First-principles data

crystal	space group	case	method	work function [eV]
MoSi2-type Ti2Zn(001) surface	-	terminated by Ti over Ti	r2SCAN	3.63
LiVS2(01-11) surface	P-3m1, No. 164	terminated by S over Li and V	r2SCAN	3.98
LaMn4Al8(101) surface	I4/mmm, No. 139	terminated by LaMn2Al2 over Al	r2SCAN	3.51
YAgSn(0001) surface	P63mc, No. 186	terminated by Ag over Sn	r2SCAN	4.88
SrRuIrAs2(103) surface	I-4m2, No. 119	terminated by Ru over As	r2SCAN	3.88
Mg2Ir2Ge(101) surface	Immm, No. 71	terminated by Mg over 2 Ir	r2SCAN	3.95
Hf2TlC(10-10) surface	P63/mmc, No. 194	terminated by Tl (out of Hf2Tl) over 2 Hf (out of Hf2Tl) and 2 C	r2SCAN	3.81
CuGeAsTe(01-12) surface	R3m, No. 160	terminated by AsTe over CuGe	r2SCAN+rVV10	5.48
La10Si8O3	P6/mmm	(10-10) surface, ending in half a plane of La2O2 over La	r2SCAN	2.26
Ni5Al3(001) surface	Cmmm, No. 65	terminated by Ni2Al2 over Ni3Al	r2SCAN	4.77
Co3Ru	P-6m2	(10-10) surface, ending in 2 Co over CoRu	r2SCAN	4.83
Ca8Al3	P-1	(1-10) surface, ending in Ca over Ca and Ca2Al2	r2SCAN	2.81
MgAgAu4	C2/m	(110) surface, ending in half a plane of Au over Ag	r2SCAN	4.48
Ag3SnSe2S2	C2	(20-1) surface, ending in S over Ag	r2SCAN+rVV10	6.15
GdMn4Al8(110) surface	I4/mmm, No. 139	terminated by 2 Al over 2 Al and GdMn2	r2SCAN	4.44
Ti4NiPd	P4/mmm	(001) surface, ending in Ti over Ti and Ni	r2SCAN	3.58
SmRu2Ge2(101) surface	I4/mmm, No. 139	terminated by half a plane of Sm over Ru	r2SCAN	3.67
Rh8Zn5B4(130) surface	Cmmm, No. 65	terminated by Zn over Rh	r2SCAN	4.40
LaIrPtAl2	P4/nmm	(001) surface, ending in half a plane of La over Al	r2SCAN	2.57
Nb2Si(210) surface	Pnma, No. 62	terminated by Si over Nb	r2SCAN	4.33
MoP(103) surface	I41md, No. 109	terminated by P over MoP	r2SCAN	5.03
anti-ThCr2Si2-type Gd2BiO2(101) surface	-	terminated by half a plane of Bi over O	r2SCAN	3.44
ZrMnSi2(001) surface	Immm, No. 71	terminated by Si over Si and 4 Mn	r2SCAN	4.81
lacunar spinel AlMo4S8(311) surface	F-43m, No. 216	terminated by Mo (out of AlMo) over 2 S and Mo	r2SCAN	4.05